* D019 Fe3Sn in P63/mmc, -0.5% uniaxial strain along [1-100]: r2SCAN lowest optical phonon at the zone centre (negative if imaginary) 102.5 cm⁻¹
* MgZnSSe in R3m, -0.8% biaxial strain in the (10-10) plane: PET-OMat-S+D3(BJ) (machine-learned potential) energy relative to the unstrained cell 0.853 meV/atom, mean in-plane stress, positive in tension -0.753 GPa
* Pt2Nb in Fd-3m: MACE-MPA-0 (machine-learned potential) longitudinal speed of sound in a polycrystal 4.866 km/s, transverse speed of sound in a polycrystal 2.764 km/s, elastic Debye temperature 356.8 K
* RhNaS2 in P-3m1, +1% uniaxial deformation along [11-20]: SevenNet-0 (machine-learned potential) energy relative to the unstrained cell 0.401 meV/atom, uniaxial stress, positive in tension 0.700 GPa
* Sn2Hf2O in P4/mmm: MACE-MPA-0 (machine-learned potential) bulk modulus 101 GPa
* Be5Pt in F-43m, -3.6% biaxial strain in the (001) plane, other dimensions held: r2SCAN mean distance to the nearest neighbour 2.143 Å, shortest distance from Be to its first shell of neighbours 2.018 Å, longest distance from Be to its first shell of neighbours 2.521 Å
* RhNaRb2I2Br4 in C2/m: r2SCAN mean distance from Br to its nearest neighbour 2.518 Å, mean distance from I to its nearest neighbour 2.714 Å
* In2IrLa in Cmcm: MACE-MPA-0 (machine-learned potential) volume 24 Å³/atom
* TaAs2 in P-1: r2SCAN lattice constant a 3.422 Å, lattice constant b 4.986 Å, lattice constant c 7.028 Å, density 10.12 g/cm³, mean distance to the nearest neighbour 2.603 Å, mean distance from As to its 5 nearest neighbours 2.693 Å; vs observed: TaAs2 (NbAs2 type, C2/m): density 10.34 g/cm³ (X-ray density, X-ray diffraction)
* SrPb2O2I2 in C2/m, +1% biaxial strain in the (001) plane: r2SCAN+rVV10 volume 28 Å³/atom
* CdPb4Te5 in I4/mmm: PBEsol lowest optical phonon at the zone centre (negative if imaginary) -39.03 cm⁻¹
* ScZrZn in P4/nmm: r2SCAN density 5.425 g/cm³, mean distance to the nearest neighbour 2.895 Å, lattice constant a 3.265 Å, lattice constant c 11.57 Å, mean distance from the Zn site to its 12 nearest neighbours 3.025 Å